formula	case	method	remark	most stable charge state for E<sub>F</sub> at the valence band maximum of monolayer MoS<sub>2</sub> [e]	stable charge state with the Fermi level at the conduction band minimum of monolayer MoS<sub>2</sub> [e]
O dangling bond with three Hf back bonds close to the interface of amorphous HfO<sub>2</sub> on monolayer MoS<sub>2</sub>	2.0 Å into the amorphous HfO2 from interface 1	HSE06+D3(BJ)	one site in one model; shallow levels aren't counted; the carrier is trapped on other atoms nearby	0.00	-1